DFT results

W2B3 (Imm2) was studied in revTPSS, where its D(E) averaged from about 0.2 eV below to about 0.2 eV above E_F equals 0.265 states/eV per atom.

Within GGA-PBEsol, copper zinc silicon sulfide (Pmn21) (+0.75% uniaxial strain parallel to [001]) (remark: without LO-TO splitting) is found to have a highest-frequency Γ mode without LO–TO splitting of 509 cm⁻¹.

BaPdCuGa (R3m) was studied in r2SCAN meta-GGA, where its D(E) averaged from about 0.2 eV below to about 0.2 eV above E_F equals 0.599 states/eV per atom, its Fermi velocity averaged over the Fermi surface equals 5.306 10⁵ m/s, its intraband plasma frequency ω_p (isotropic average) equals 5.294 eV, its in-plane Drude plasma frequency equals 6.289 eV, its direction-averaged resistivity scaling figure of merit (ρ_0λ) equals 12.35 10⁻¹⁶ Ω m² and its in-plane ρλ product equals 9.200 10⁻¹⁶ Ω m².

Within rev-vdW-DF2, Pb3Sn3S2Se4 (P-3m1) (+0.75% uniaxial strain parallel to [1-100]) is found to have a mean atomic volume of 28.4 Å3/atom.

In2Al3GaAs4P2 (Cm) (at p = 2 GPa) was studied in GGA-PBEsol, where its mean atomic volume equals 23.0 Å3/atom.

Hf2ZrSe5S (Cm) was studied in r2SCAN meta-GGA, where its theoretical VBM–CBM gap equals 0.81 eV.

MgCdSSe (R3m) (-0.75% biaxial strain in the (0001) plane) was studied in PET-OMAD-S (machine-learned potential), where its mean atomic volume equals 25.1 Å3/atom.

Nb2VRh (P4/mmm) was studied in optPBE-vdW, where its mean atomic volume equals 16.0 Å3/atom.

Y2TeSeF2 (C2/m) ((010)-plane biaxial strain: +1%) was studied in GGA-PBEsol, where its lowest q = 0 optical phonon frequency ν_opt (minus sign if imaginary) equals 35.33 cm⁻¹.

Ga2Al2AsN3 (P3m1) was studied in GGA-PBEsol, where its mean atomic volume equals 13.8 Å3/atom.

Within PET-OMat-S (machine-learned potential), ordered AlP0.25As0.5Sb0.25 (P-42m) (+1.2% uniaxial strain parallel to [110]) is found to have an E_strained − E_unstrained of 0.948 meV atom⁻¹ and a uniaxial normal stress (compression negative) of 1.071 GPa.

AgSbSe (Pnma) was studied in PET-OMAD-S (machine-learned potential), where its E_f equals -0.04 eV atom⁻¹.

Within GGA-PBEsol, ordered Mg0.25Hg0.25Zn0.5Se (P-4m2) is found to have a mean atomic volume of 24.8 Å3/atom.

Within PET-OMat-S (machine-learned potential), TaV2W3C3 (P3m1) is found to have a lowest q = 0 optical phonon frequency ν_opt (minus sign if imaginary) of 48.50 cm⁻¹.

Within r2SCAN+D3(BJ)-ATM, ordered Cs1.5Na1.5H2F (Amm2) is found to have a mean atomic volume of 22.6 Å3/atom.

Within GGA-PBEsol, BeAlB (F-43m) is found to have an E_f of -0.05 eV atom⁻¹.

tungsten(VI) oxide (Pbcn) (at p = 9 GPa) was studied in SevenNet-0 (machine-learned potential) (remark: without LO-TO splitting), where its highest-frequency Γ mode without LO–TO splitting equals 1046 cm⁻¹.

Mg2VTaN4 (P2/m) (using the Mg2TiTaN4 cell parameters) was studied in HSE06 hybrid DFT, where its total magnetic moment per atom equals 0.25 μ_B/atom.

Within PBEsol0, Sc3GaO6 (Cmc21) (at p = 12 GPa) is found to have a theoretical VBM–CBM gap of 6.60 eV.

Al3P2As (P-4m2) (at p = 4 GPa) was studied in GGA-PBEsol, where its mean atomic volume equals 20.3 Å3/atom.

Ba2SrSb2 (P-3m1) was studied in PET-OMat-S+D3(BJ) (machine-learned potential), where its elastic stiffness coefficient c44 equals 14.06 GPa, its VRH Poisson's ratio equals 0.320, its longitudinal sound velocity v_l (polycrystalline) equals 2.981 km s⁻¹, its polycrystalline shear wave velocity equals 1.533 km s⁻¹ and its θ_D^el equals 147.2 K.

Within rMS-RPBEl, CaYRh2 (Fm-3m) is found to have a mean atomic volume of 20.1 Å3/atom.

Within HISS, VAg (P4/nmm) (remark: without LO-TO splitting) is found to have a highest-frequency Γ mode without LO–TO splitting of 334 cm⁻¹.

Y4AsSbBi2 (P2/m) was studied in GGA-PBEsol, where its θ_D^el equals 251.4 K.

CsMgAgTe2 (Cmme) was studied in r2SCAN meta-GGA, where its calculated density equals 4.706 g/cm3, its avg. NN distance r_NN equals 2.949 Å, its unit cell dimension a equals 6.765 Å, its lattice parameter b equals 15.68 Å, its unit-cell parameter c equals 6.921 Å and its average distance from the Te site to its 3 nearest neighbors equals 2.764 Å.

Within HSE06 hybrid DFT, Na2AgCl3 (Immm) ((001)-plane biaxial strain: +2%, cell clamped out of plane) is found to have a theoretical lowest direct band-gap energy E_dir of 4.414 eV, an E_strained − E_unstrained of 3.564 meV atom⁻¹ and a mean biaxial stress (tension positive) of 1.216 GPa.

TiCoCuAl (Pmmm) was studied in HSE06 hybrid DFT, where its D(E) averaged from about 0.2 eV below to about 0.2 eV above E_F equals 0.472 states/eV per atom and its Fermi velocity averaged over the Fermi surface equals 4.692 10⁵ m/s.

Within DFT-LDA, SrC2N2Se2 (C2/c) is found to have an E_f of -0.37 eV atom⁻¹.

Within GGA-PBEsol, Na2GeN2 (I4/mmm) ((100)-plane biaxial strain: +1.5%, cell clamped out of plane) (remark: without LO-TO splitting) is found to have a highest-frequency Γ mode without LO–TO splitting of 940 cm⁻¹.

Within HSE06 hybrid DFT, ordered Mg0.25Cd0.5Zn0.25S (P3m1) is found to have a theoretical VBM–CBM gap of 2.62 eV.

Within MACE-MPA-0 (machine-learned potential), Ca2LaTaO6 (R-3) (remark: without LO-TO splitting) is found to have a highest-frequency Γ mode without LO–TO splitting of 727 cm⁻¹.

BaSrBi2O2Se3 (Cm) was studied in SevenNet-l3i5 (machine-learned potential), where its G_VRH equals 15.25 GPa, its Young's modulus E in the Hill approximation equals 39.23 GPa, its highest zone-center phonon frequency of the computed cell equals 507.1 cm⁻¹, its ΔE_mix vs. C2/m Sr2Bi2O2Se3 and C2/m Ba2Bi2O2Se3 equals 2.952 meV atom⁻¹, its VRH Poisson's ratio equals 0.286 and its longitudinal sound velocity v_l (polycrystalline) equals 2.830 km s⁻¹.